Calculated properties

## TiPdGe (P31m, no. 157), substitutional platinum impurity at the titanium site (Pt$_\text{Ti}$), 1 in 9
TASK results
DOS within ~0.4 eV of E$_{F}$: 0.598 states/eV per atom

## Zr$_{6}$C$_{2}$N (P$\bar{3}$1m, no. 162), substitutional titanium impurity at the zirconium site (Ti$_\text{Zr}$), 1 in 18
GGA-PBEsol results
DOS within ~0.4 eV of E$_{F}$: 0.808 states/eV per atom

## La$_{2}$Au$_{2}$Ga (P4/mbm, no. 127), substitutional lutetium impurity at the lanthanum site (Lu$_\text{La}$), 1 in 12
HSE06 results
DOS within ~0.4 eV of E$_{F}$: 0.573 states/eV per atom

## In$_{5}$Ga$_{2}$Sn$_{4}$ (C2/m, no. 12)
HISS results
DOS within ~0.4 eV of E$_{F}$: 0.402 states/eV per atom

## Ba$_{2}$Pd$_{6}$GeAs (R$\bar{3}$m, no. 166), neutral interstitial boron (B$_\text{i}$), 30-atom cell
GGA-PBEsol results
DOS within ~0.4 eV of E$_{F}$: 0.384 states/eV per atom

## Ba$_{2}$AgZn$_{7}$ (P$\bar{4}$m2, no. 115), substitutional cadmium impurity at the zinc site (Cd$_\text{Zn}$) (site 3 of 5), 1 in 28
vdW-DF2 results
DOS within ~0.4 eV of E$_{F}$: 0.625 states/eV per atom

## NbSn$_{3}$S$_{8}$ (C2/m, no. 12)
BEEF-vdW results
DOS within ~0.4 eV of E$_{F}$: 0.233 states/eV per atom

## Hf3Cr3AsP2 (P-62m)
r²SCAN results
DOS within ~0.4 eV of E$_{F}$: 0.689 states/eV per atom
mixing enthalpy with respect to P$\bar{6}$2m HfCrP and P$\bar{6}$2m HfCrAs: 31.52 meV atom⁻¹